DFT results

crystal, method, bulk modulus K [GPa]
tetragonal Pt2MnGa, r²SCAN, 191